Simulation summary

formula  space group  system  theory  remark  formation energy from the elements [eV per atom]
gallium(II) selenide  -  two-dimensional crystal  r²SCAN  -  -0.68
Ru$_{4}$GeSi  P-6m2  -  GGA-PBE  -  -0.02
Zn$_{4}$As$_{2}$S  P4/mmm  -  MACE-MPA-0 (machine-learned potential)  -  0.00
TaNb$_{3}$V$_{2}$C$_{3}$  Cm  -  GGA-PBEsol  -  -0.52
CoNiSSe  P-6m2  -  GGA-PBE  -  -0.21
CoIr$_{2}$NiAl$_{4}$  I4mm  -  optB88-vdW  doubtful: it includes the strain energy of another functional's geometry  -0.78
L21 CuRh$_{2}$Sn  -  -  revPBE  doubtful: it includes the strain energy of another functional's geometry  -0.31
Sc$_{2}$Ge$_{2}$Te$_{5}$  P-3m1  -  rev-vdW-DF2  -  -0.70